When K solute in iridium in Fm-3m is calculated with optB86b-vdW on r2SCAN geometries (remark: the same calculation in r2SCAN missed its lab check on differences between solutes), the Q_vac (equilibrium, from the most stable site) is 3.53 eV.